DFT-r2SCAN run on H-decorated regular Ge-Ge bond near the Ge(001)/nitrided GeO2 interface, distance from interface 2 into the Ge: 1.1 Å (remark: one site in one model; its rebonding leaves an atom further out short of a bond; the passivant doesn't stay bonded at the defect; not checked against measurements) finished: binding energy (positive if bound) relative to a free H atom (charge +1 before and after) = 3.70 eV